SiGe (F-43m) with Mn replacing 3.12% of the Ge atoms (7.3×10²⁰ cm⁻³), atomically ordered alloy, neutral dopants on a regular lattice, r2SCAN cell of the dopant-free crystal, SOC off; HSE06 on r²SCAN geometries (remark: not checked against measurements; a negative gap means that bands overlap); theoretical doped-supercell band gap (filled to empty bands, sampled k-points) -0.456 eV
SiGe (F-43m) with Se replacing 1.56% of the Si atoms (3.7×10²⁰ cm⁻³), periodically doped ordered alloy, neutral dopants in the -43m-symmetric configuration, cell held at the pristine r2SCAN size and shape, no spin-orbit interaction; HSE06 on r²SCAN geometries (remark: not checked against measurements; its carriers are neither clearly free nor bound); theoretical doped-supercell band gap (filled to empty bands, sampled k-points) 0.177 eV
c-Ge (Fd-3m) at a substitutional Mn doping level of 6.8×10²⁰ cm⁻³ (atomic fraction 1.56%), periodically repeated neutral dopants, lattice constants fixed at the undoped r2SCAN values, no SOC, L-point conduction band edge; HSE06 on r²SCAN geometries (remark: not checked against measurements; a negative gap means that bands overlap; its carriers are neither clearly free nor bound); theoretical doped-supercell band gap (filled to empty bands, sampled k-points) -0.494 eV
AlSb (F-43m) with Ge replacing 3.12% of the Al atoms (5.4×10²⁰ cm⁻³), neutral dopants in a periodic supercell, lattice constants fixed at the undoped r2SCAN+rVV10 values, without SOC; HSE06 on r²SCAN geometries (remark: not checked against measurements; a negative gap means that bands overlap); theoretical doped-supercell band gap (filled to empty bands, sampled k-points) -0.038 eV
rhombohedral InGaZnO4 (R3m) with Ge substituting for 25% of the Zn (3.1×10²¹ dopants per cm³), crystal with separate Ga and Zn layers, neutral dopants in a periodic supercell, undoped r2SCAN lattice parameters, Cs site symmetry, without SOC; HSE06 on r²SCAN geometries (remark: not checked against measurements; the host is distorted throughout the cell); theoretical doped-supercell band gap (filled to empty bands, sampled k-points) 1.667 eV
Ta_Ge-doped rutile-type GeO2 (P42/mnm) at 4.17% Ge-site occupancy (1.5×10^21 cm^-3), neutral dopants in a periodic supercell, undoped r2SCAN lattice parameters, without SOC; HSE06 on r²SCAN geometries (remark: not checked against measurements; other states lie between the host-like edges); theoretical doped-supercell band gap (filled to empty bands, sampled k-points) 0.435 eV
heavily carbon-doped AlAs (F-43m, 1.4×10²¹ dopant atoms/cm³ on 6.25% of the aluminum sites), neutral dopants in a periodic supercell, undoped r2SCAN lattice parameters, without SOC; LAK on r²SCAN geometries (remark: not checked against measurements; a negative gap means that bands overlap); theoretical doped-supercell band gap (filled to empty bands, sampled k-points) -0.007 eV